Computed values

alpha-quartz silica [P3221, no. 154], carbon–hydrogen complex (C_{Si}–H_{i}), spin magnetic moments of 0 and 1 μB in charge states +1 and 0, respectively, metastable in charge state +1 / r2SCAN (remark: it has rearranged away from the named sites; one charge is never the lowest (negative U); this method missed its lab check) / (+/0) charge transition level above the VBM: 4.01 eV / (+/0) charge transition level below the CBM: 2.60 eV